DFT (r2SCAN) gives cleavage through a sheet of Co on Ru sites in the (0001) plane of Ru (P6_3/mmc, no. 194) (cobalt sheet concentration 3.95/nm², equivalent to 1 in every 4 primitive planar cells, neutral supercell, split at an interlayer distance of 2.13 Å) a traction (at a rigid opening of 0.25 Å) of 31.1 GPa, a traction (at a rigid opening of 0.45 Å) of 37.1 GPa, a traction (at a rigid opening of 0.53 Å) of 37.5 GPa, a traction (at a rigid opening of 0.65 Å) of 36.9 GPa, a traction (at a rigid opening of 0.9 Å) of 32.4 GPa and a traction (at a rigid opening of 1.4 Å) of 20.2 GPa.
r2SCAN+rVV10 gives the band of the rock of CH3 bonded to Si (the highest in wavenumber of 3 such; 3 modes per cell) at the reacting site after the step O-H* + SiMe3(NMe2) → O-SiMe3* + HNMe2 on hydroxylated α-Al2O3(1-102), with 4.1 terminal OH and 4.1 bridging OH per nm² (1.2 nm² cell) (remark: the product may have lower forms) a share of the named motion in the band of 78 %.
optB86b-vdW on r2SCAN geometries gives vacancy-mediated Sb diffusion in CNb (Fm-3m, no. 225) (occupying the Nb lattice site, associated with a missing Nb atom) (remark: the same calculation in r2SCAN missed its lab check) an activation energy of diffusion at a fixed vacancy concentration of 4.82 eV.
r2SCAN with HSE06 band edges predicts that Re_Al in zinc-blende AlAs (F-43m, no. 216) (remark: spin-orbit coupling matters here, and is left out; less sure for a partly filled d or f shell; a charge may not be stable) has a transition level above valence band (0/-1) of 2.04 eV and a transition level below conduction band (0/-1) of 0.05 eV.
r2SCAN+rVV10 gives the Mo/o-Hf0.5Zr0.5O2/Mo stack in short circuit ((001)-oriented Pca2_1 film, (110)-oriented metal) (8 cation planes thick, ordered alloy, bcc Mo strained to fit the film, abrupt single-domain model, polarization counted from cubic fluorite, with Pt in place of the metal of the electrode's first plane at its top interface, polarized toward the top interface, at the interface that the polarization points toward) (remark: not checked against measurements; an electrode reconstructed; the film reconstructed here) an areal density of contacts from the film's Zr to the electrode's Pt of 11.4 per nm², a shortest length of contacts from the film's Zr to the electrode's Pt of 2.78 Å and a mean length of contacts from the film's Zr to the electrode's Pt of 3.09 Å.
DFT (PBEsol) predicts that adsorbed atomic Cl on the (111) surface of Rh (Fm-3m, no. 225) (Cl in a mid-terrace fcc site on unreconstructed vicinal (332), coordinated to 3 terrace Rh, close-packed B-type steps (triangular microfacet), terrace width 12.3 Å, one Cl per 8.0 Å of step) (remark: converged only to about 0.04 eV) has a change in the work function from the clean surface's of -0.03 eV.
PBEsol on r2SCAN+rVV10 geometries predicts that a wurtzite-phase AlN (0001) layer between two grounded Ti-terminated TiN (111) contacts (8 cation planes thick, rock-salt TiN strained to fit the film, abrupt single-domain model, with 1/3 N removed for each outermost cation at its top interface, at the bottom electrode) (remark: the same calculation in r2SCAN+rVV10 missed its lab check; sensitive to spin; includes any change in the interface's bonding) has a change in the electron barrier on polarization switching (pointing away from the electrode minus toward it) of -0.26 eV.
DFT (r2SCAN) gives C_i in B2Zr (P6/mmm, no. 191) (energetically favored site, carbon surrounded by 2 B, supplied by CH4 decomposition giving off H2) (remark: not checked against measurements) a solution energy (without zero-point energy) of 5.83 eV and a solution energy (with zero-point energy) of 5.32 eV.
hybrid DFT (HSE06) predicts that an O vacancy near the interface of ZrO2/SiO2 on Si(001) (0.4 Å into the amorphous SiO2 from interface 3, the second interface of SiO2 with ZrO2, at a site bonded to 1 Si + 2 Zr) (remark: one site in one model; a metastable level; not converged with the cell's size; this method missed its lab check; includes rebonding) has a mass-weighted displacement ΔQ between the charge states (+2/+1) of 6.5 amu^½ Å.
HSE06 (partly with r2SCAN force constants) + T-matrix and Boltzmann transport gives Pt_Ga in GaInO4Zn (R3m, no. 160) (chemically ordered cell, 1E20 defects/cc, each of charge -1, Pt relaxes away from the substitutional site, carrier scattering of phonons omitted) (remark: the same calculation in r2SCAN missed its lab check on dopants that give free carriers; the real, disordered material conducts heat much less well) a mean phonon-defect scattering rate from the mass change alone (0.5 THz) of 0.019 ns⁻¹, a mean phonon-defect scattering rate from the mass change alone (1 THz) of 0.34 ns⁻¹, a mean phonon-defect scattering rate from the mass change alone (1.5 THz) of 2.4 ns⁻¹, a mean phonon-defect scattering rate from the mass change alone (2 THz) of 8.5 ns⁻¹, a mean phonon-defect scattering rate from the mass change alone (3 THz) of 17 ns⁻¹ and a mean phonon-defect scattering rate from the mass change alone (4 THz) of 45 ns⁻¹.
LAK on r2SCAN geometries gives an O atom (bonded to 2 In and 1 Zn at 1.93 to 2.13 Å) in amorphous 5:1:6 indium-gallium-zinc oxide (pristine structure from quench run 5) (remark: such values missed their lab check; a learned potential made the glass) a quadrupole coupling C_Q of ¹⁷O of 2.62 MHz.
r2SCAN+rVV10 predicts that XeF2 on an otherwise clean Al(111) surface (coverage 0.91 per nm², reacted: split into Xe (unbound) and 2 × F (on Al), 2 Xe-F bonds opened) has a shortest bond from adsorbate F to surface Al of 1.68 Å.
r2SCAN ΔSCF on r2SCAN+rVV10 geometries predicts that an O atom (in C12H27HfO3; bonded to C and Hf; one of 3 alike) of reacted Hf(OtBu)4 (split into C12H27HfO3 (on O) and C4H9O (on Mo)) on Mo(110) slab with a p(2×1) array of O adatoms in threefold-coordinated hollows (½ monolayer) (at a coverage of 0.55/nm²) (remark: its lab check passed, but had no case like this; other products may be lower) has a core-level O 1s binding energy (from the Fermi level, calibrated to one measured line) of 530.85 eV.
HISS predicts that a normal C–C bond with one extra N close to the SiO2/4H-SiC interface on the polar faces (model 4) (4H-SiC(0001) Si-face/SiO2, interface no. 1, 1.1 Å on the semiconductor side) (remark: one site in one model; the passivant doesn't stay bonded at the defect; the defect moves or rebonds away from this site; includes a wider rearrangement of the stack; not checked against measurements) has a passivation reaction energy (negative if exothermic) exchanging atoms with N2 molecules (Fermi level at mid-gap of 4H-SiC) of 0.96 eV and a passivation reaction energy (negative if exothermic) from NH3, releasing 3/2 H2 (Fermi level at mid-gap of 4H-SiC) of 2.19 eV.
transition-state theory with Eckart tunneling on PW6B95-D3(BJ)//ωB97X-D3(BJ) gives the gas-phase reaction BBr3 + HN(CH3)2 → BBr2N(CH3)2 + HBr (remark: the same calculation in ωB97M-V missed its lab check on rates; overstated, as the saddle lies below the reactants) a log10 of the rate constant in cm³ molecule⁻¹ s⁻¹ (100 °C, high-pressure limit) of -12.3, a log10 of the rate constant in cm³ molecule⁻¹ s⁻¹ (200 °C, high-pressure limit) of -12.9, a log10 of the rate constant in cm³ molecule⁻¹ s⁻¹ (300 °C, high-pressure limit) of -13.2 and a log10 of the rate constant in cm³ molecule⁻¹ s⁻¹ (400 °C, high-pressure limit) of -13.4.
r2SCAN ΔSCF predicts that an Al atom (bonded to 4 O at 1.78 to 1.90 Å and 1 N at 1.95 Å; 2.4 Å into the amorphous Al2O3 from the electrode's outer plane) in a stack of Al2O3 (amorphous) contacted on both sides by TaN(001) (remark: atoms' shifts narrowly missed their lab check; one small model of the interface; the stack has a lower, rebuilt form; the oxide's binding energies are probably too high) has a core-level Al 2p binding energy (from the Fermi level, calibrated to one measured line) of 75.92 eV.
PW6B95-D3(BJ)//ωB97X-D3(BJ) gives the gas-phase protolysis Ta((CH3)3CN)(N(CH3)2)3 + (CH3)3CNH2 → Ta((CH3)3CNH)((CH3)3CN)(N(CH3)2)2 + HN(CH3)2 (remark: the same calculation in ωB97M-V missed its lab check on activation energies) an activation enthalpy at 298 K (from separated reactants, singlet path) of 13.6 kJ/mol.
RPBE predicts that a Si dangling bond (backed by two O and one Si) near the interface of SiO2 on Si(111) (1.4 Å into the amorphous SiO2 from interface 1, total charge 0, reaction: Si-H → bare Si + H in a nearby bond) (remark: one path at one site in one model; the end is hardly a minimum; the products have a lower arrangement; the same calculation in HSE06 missed its lab check) has a reverse barrier of 0.00 eV and a reaction energy (final less initial state) of 3.19 eV.
DFT (PBEsol) predicts that In diffusing interstitially in cubic BN (path: the lowest for long-range travel, charge +1) (remark: not checked against measurements) has a migration barrier of 5.99 eV, a migration volume (positive if pressure raises the barrier) of 0.6 Å³, a slope of the migration barrier with tensile biaxial strain in the (001) plane (minimum over orientations) of -52 meV/%, a slope of the migration barrier with tensile biaxial strain in the (001) plane (maximum over orientations) of 32 meV/%, a slope of the migration barrier with tensile strain under uniaxial stress along [110] (minimum over orientations) of -183 meV/% and a slope of the migration barrier with tensile strain under uniaxial stress along [110] (maximum over orientations) of 215 meV/%.
r2SCAN+rVV10 predicts that anatase TiO2 with 3 B for Ti and 1 interstitial B in 12 formula units (lowest arrangement found, stress-free, space group P1) (remark: not checked against measurements) has a mean bond length of Ti of 1.916 Å, a shortest bond of Ti of 1.758 Å, an effective coordination number of Ti of 5.3, a largest displacement of Ti from its ideal site of 0.60 Å, a mean bond length of B of 1.391 Å and a shortest bond of B of 1.353 Å.
r2SCAN+rVV10 gives tetragonal (P42/nmc) HfO2 with Ba on 6.25% of the cation sites and W on 6.25% of the cation sites (stress-free, one quasi-random Hf28Ba2W2O64 cell) (remark: the tetragonal cell is distorted, and is tetragonal only on average) a mean Born effective charge of Ba of 2.87 e, a mean Born effective charge of Hf of 5.26 e, a mean Born effective charge of W of 6.32 e and a mean Born effective charge of O of -2.59 e.
hybrid DFT (HSE06) predicts that Ta on Hf's site next to interstitial H in HfZrO4 (Pc) (polar orthorhombic phase, Hf and Zr in alternate (001) planes, charge +1, spin 1/2, about C1 symmetry, nucleus: O with 1 Hf at 2.12 Å, 2 Zr at 2.15 to 2.23 Å and 1 Ta at 2.22 Å, 2.22 Å from the atom with the most spin) (remark: this charge is never the stable one) has an isotropic ¹⁷O hyperfine coupling a of 0.21 MHz, an axial ¹⁷O hyperfine coupling b (A∥ = a + 2b) of -3.64 MHz, a quadrupole coupling eQVzz/h of ¹⁷O of 0.76 MHz, a field-gradient asymmetry η of 0.57, a net spin on the atom (in its Voronoi cell) of 0.036 electrons and a net p spin on the atom (in its PAW sphere) of 0.009 electrons.
DD-RSH-CAM predicts that C on Se's site in rhombohedral Bi2Se3 (R-3m) (on the 6c site with 3 Bi neighbours at a mean 2.85 Å) (remark: this charge state isn't settled) has a distance from the C atom to its nearest neighbour, Se (charge +6) of 1.83 Å, a displacement of the C atom from the lattice site (charge +6) of 3.27 Å, a distance from the C atom to its nearest neighbour, Se (charge +5) of 1.85 Å, a displacement of the C atom from the lattice site (charge +5) of 2.57 Å, a distance from the C atom to its nearest neighbour, Se (charge +4) of 1.85 Å and a displacement of the C atom from the lattice site (charge +4) of 2.58 Å.
r2SCAN+rVV10 gives vacancy-compensated Sr-doped Pca2₁ HfO2, Sr on 6.25% of cation sites and vacancies on 3.12% of O sites ((001) epitaxial film, biaxial strain of 0%, alloy modelled by one Hf30Sr2O62 SQS, spatially uniform switching by oxygen transit through the metal planes, via Pbcm) (remark: this method missed its lab check; real films switch at far lower fields) an intrinsic coercive field from the path's steepest slope (forward) of 18.2 MV/cm and an intrinsic coercive field from the path's steepest slope (backward) of 18.2 MV/cm.
LAK on r2SCAN geometries gives an O atom (bonded to 1 In, 1 Ga and 1 Zn; 3.10 Å from the defect) at an O vacancy holding one H (charge +1; as H on metal; the missing O was bonded to 2 In, 1 Ga and 1 Zn; nearest metals Zn at 2.0 Å, In at 2.2 Å, In at 2.3 Å, Ga at 2.5 Å and In at 3.3 Å) in amorphous In-Ga-Zn oxide (In:Ga:Zn = 1:2:1) (remark: such values missed their lab check; a learned potential made the glass) a quadrupole coupling C_Q of ¹⁷O of 2.49 MHz.
PBEsol on r2SCAN geometries gives vacancy-mediated K diffusion in NiSi2 (Fm-3m, no. 225) (occupying the Si lattice site, associated with a missing Si atom) (remark: the same calculation in r2SCAN missed its lab check) an activation energy of diffusion at a fixed vacancy concentration of 0.44 eV.
rev-vdW-DF2//r2SCAN+rVV10 gives the reaction H2S(g) → SH* + H* (dissociative adsorption; SH goes to the In atom and H to the Sb atom) at two bonded surface atoms (bare In and bare Sb) on InSb(110) surface without adsorbates (slab model with a 1.80 nm² lateral cell) (remark: not checked against measurements) an adsorption energy before reaction (negative if bound) of -0.61 eV, a reaction energy (from the separated reactants to the product) of -0.21 eV and a reaction energy (from the separated reactants to the product, at the best site found) of -0.46 eV.
r2SCAN ΔSCF on HSE06 geometries gives an O atom (bonded to 1 Si at 1.65 Å and 2 Ga at 1.96 to 2.11 Å; 0.1 Å into the amorphous SiO2 from the interface) in a stack of amorphous SiO2 film on a β-Ga2O3(001) substrate (remark: atoms' shifts narrowly missed their lab check; one small model of the interface; includes this model's interface dipole) a core-level O 1s binding-energy shift (relative to the mean line inside the β-Ga2O3) of 0.73 eV.
ωB97M-V/SMD//B3LYP-D4 gives the aqueous oxidation of the Si-Sb bond of SiH2(OH)-SbH2 (a cluster model of antimony-doped silicon) by ClO⁻ (microsolvated by 3 additional waters, 1 mol/L etchant, concerted oxidation) (remark: this method missed its lab check) an electronic energy of the reactant complex relative to the separated reactants of -43.5 kJ/mol, an electronic energy of the transition state relative to the separated reactants (Si-O forms, Sb-O forms, Si-Sb breaks and O-Cl breaks) of -28.3 kJ/mol and an electronic energy of the product complex relative to the separated reactants of -462.9 kJ/mol.
RPBE predicts that a single Co adatom at a close-packed step of Pt(100) has an energy at the step's foot relative to the terrace of -0.131 eV.
RPBE predicts that AlCo (Pm-3m, no. 221) (stretched along [100], otherwise unconstrained) (remark: past the first instability in r2SCAN) has a true tensile stress (at 42.5% tensile strain) of 33.3 GPa, a true tensile stress (at 45% tensile strain) of 35.1 GPa, a true tensile stress (at 47.5% tensile strain) of 36.5 GPa, a true tensile stress (at 50% tensile strain) of 37.7 GPa, a true tensile stress (at 52.5% tensile strain) of 38.6 GPa and a true tensile stress (at 55% tensile strain) of 39.3 GPa.
binary-encounter-Bethe (BEB) theory on G0W0 levels//ωB97X-D3(BJ) predicts that gaseous SeMe(NiPr2) (name: (diisopropylamido)(methyl)selenium) (remark: not checked against measurements) has an electron energy at the peak of the ionization cross section of 70 eV.